DFT results

* the transition state of the gas-phase abstraction IrH(CO)4 + O → Ir(CO)4 + OH, triplet path: ωB97X-D3(BJ) interatomic distance R(Ir-H) of the cleaving bond 1.65 Å, bond order (Mayer) of the Ir–H bond undergoing cleavage 0.61, forming O–H bond length 1.69 Å, Mayer bond order of the incipient O···H bond 0.14